{"compound": "GaC3H7S2", "space_group": "P-1, #2", "method": "r²SCAN+rVV10", "occupied H 1s band center relative to the valence band maximum [eV]": -5.34, "per-atom electron population of the occupied S(3p) states": 4.4, "occupied S 3p band center relative to the valence band maximum [eV]": -2.34}